{"compound": "W3Fe4Ga", "space_group": "Pmmm", "method": "PBEsol+DMFT", "calculated electronic band gap [eV]": 0.0}
{"compound": "La2Rh", "system": "(11-20) thin film, about 8 Å thick, with Y for the outermost La", "method": "r2SCAN", "calculated electronic band gap [eV]": 0.0}
{"compound": "KAuS3", "space_group": "C2/c", "system": "(001) surface, 13.8 Å film", "method": "HISS", "calculated electronic band gap [eV]": 3.3}
{"compound": "ordered TiTa0.5Nb1.5", "space_group": "P-1, no. 2", "method": "r2SCAN", "calculated electronic band gap [eV]": 0.0}
{"compound": "Y4Si3GeO14", "space_group": "P21, no. 4", "method": "LAK", "calculated electronic band gap [eV]": 5.5}
{"compound": "Zn5S2SeTe2", "space_group": "R3m, no. 160", "system": "(11-20) surface plane, 4.0 Å film", "method": "HISS+SOC", "calculated electronic band gap [eV]": 3.9}
{"compound": "Ba3FeC4", "space_group": "P-1, no. 2", "method": "HSE12", "calculated electronic band gap [eV]": 0.0}
{"compound": "CrCo", "space_group": "Pmma, no. 51", "system": "(001) surface plane, 4.3 Å film", "method": "PBEsol", "calculated electronic band gap [eV]": 0.0}
{"compound": "Mo2Sn3Te10", "space_group": "C2/m, no. 12", "method": "BLYP", "calculated electronic band gap [eV]": 0.0}
{"compound": "ZnCd4SeS4", "space_group": "P1, no. 1", "method": "HSE06", "calculated electronic band gap [eV]": 2.1}
{"compound": "TbZn3", "space_group": "Pnma, no. 62", "method": "PBEsol", "calculated electronic band gap [eV]": 0.0}
{"compound": "V2CSn MAX phase", "method": "HISS", "calculated electronic band gap [eV]": 0.0}
{"compound": "HfTaNb", "space_group": "P3m1, no. 156", "system": "(11-20) surface plane, 9.4 Å film", "method": "HSE06", "calculated electronic band gap [eV]": 0.0}
{"compound": "BaSn2Ge", "space_group": "I-42m, no. 121", "method": "HSE06", "calculated electronic band gap [eV]": 0.0}
{"compound": "Fe2Co3Ni3", "space_group": "P-1, no. 2", "method": "r2SCAN", "calculated electronic band gap [eV]": 0.0}
{"compound": "FeAl5", "space_group": "Pmma", "system": "(001) surface, 20.8 Å film", "method": "PBEsol", "calculated electronic band gap [eV]": 0.0}
{"compound": "Ir2SnPb", "space_group": "Amm2, no. 38", "method": "BEEF-vdW", "calculated electronic band gap [eV]": 0.0}
{"compound": "CoNi2Cu", "space_group": "R-3m, no. 166", "method": "r2SCAN+rVV10", "calculated electronic band gap [eV]": 0.0}
{"compound": "Pb4CdTe5", "system": "(100) thin film, about 8 Å thick ({322} on the underlying cubic axes), with S for the outermost Te", "method": "r2SCAN", "calculated electronic band gap [eV]": 0.8}
{"compound": "CdBr2", "space_group": "R-3m, no. 166", "system": "two-dimensional crystal, 1 layer", "method": "HSE12s", "calculated electronic band gap [eV]": 4.7}
{"compound": "ZrAgGe2", "space_group": "P4/nmm, no. 129", "method": "r2SCAN", "calculated electronic band gap [eV]": 0.0}
{"compound": "Sr3Nb2O8", "space_group": "R-3m", "method": "GW (G0W0 from HSE06)", "calculated electronic band gap [eV]": 6.4}
{"compound": "Au2Ag2Sn", "space_group": "C2/c, no. 15", "method": "HSEsol", "calculated electronic band gap [eV]": 0.0}
{"compound": "V2MoMn", "system": "(110) film, about 8 Å thick, with Co for the outermost Mn", "method": "HSE06", "calculated electronic band gap [eV]": 0.0}
{"compound": "ordered MoS1.5Te0.5", "space_group": "P2/m, no. 10", "system": "two-dimensional crystal, 1 layer", "method": "N12-SX", "calculated electronic band gap [eV]": 2.1}
{"compound": "Tl2PdHgCl6", "space_group": "C2/m", "system": "(010) surface, 10.2 Å film", "method": "HSE06", "calculated electronic band gap [eV]": 3.0}
{"compound": "ErTiGe", "space_group": "P4/nmm", "method": "PBEsol", "calculated electronic band gap [eV]": 0.0}
{"compound": "Pb2Sn2HgS5", "space_group": "Cm, no. 8", "method": "r2SCAN+SOC", "calculated electronic band gap [eV]": 0.6}
{"compound": "beta-NiAs2", "experiment": "band gap 0.05 eV (β, rammelsbergite, marcasite type, ceramic, thermal gap, approximate, from data at 400-500 K, resistivity vs temperature)", "method": "r2SCAN+rVV10", "calculated electronic band gap [eV]": 0.0}
{"compound": "In3AlN2As2", "space_group": "Cm", "system": "(010) surface, 5.5 Å film", "method": "r2SCAN+rVV10", "calculated electronic band gap [eV]": 0.8}
{"compound": "V3C", "space_group": "Cmcm, no. 63", "method": "HSE06", "calculated electronic band gap [eV]": 0.0}
{"compound": "IrCoGe4", "space_group": "P4/mmm, no. 123", "method": "HSE06", "calculated electronic band gap [eV]": 0.0}